DFT results

- Rb2TlTiI6 (P-1): r²SCAN+U+rVV10 distance to the next valence band of its spin 0.00 eV
- Sn3Mg5 (Cmmm): r2SCAN states at Fermi level with spin-orbit coupling 0.32 per eV per atom
- Ba2CaReO6 (P-1): r2SCAN electrons per atom (filled shells, Ba 5p) 5.9, band centre from the valence band top (filled shells, Ba 5p) -13.21 eV, electrons per atom (filled shells, Re 5d) 4.0, band centre from the valence band top (filled shells, Re 5d) -6.33 eV, electrons per atom (filled shells, O 2p) 5.1, band centre from the valence band top (filled shells, O 2p) -4.39 eV
- Ga2Cu2MgLa (P-3m1): r2SCAN nearest neighbours (Cu–Ga) 2.47 Å, nearest neighbours (Mg–Cu) 2.76 Å, nearest neighbours (La–Ga) 3.24 Å
- Na2CuO4H4 (Pna2_1): HSE06 sizes of the largest moments within atomic spheres (Cu) 0.74 μB
- Cu2SrF11 (I4/mcm): r2SCAN density 3.35 g/cm³
- InNaGe2O6 (C2/c): r2SCAN field gradient Vzz (Na) 1.17 ×10²¹ V/m², field gradient's asymmetry (Na) 0.49, quadrupole coupling size (Na) 2.94 MHz, highest NQR line (Na) 1.52 MHz, field gradient Vzz (In) -2.88 ×10²¹ V/m², field gradient's asymmetry (In) 0.34
- Pd2NiGe4 (R-3m): r2SCAN reflectance (450 nm) 58 %, reflectance (550 nm) 57 %, reflectance (633 nm) 59 %, reflectance (650 nm) 59 %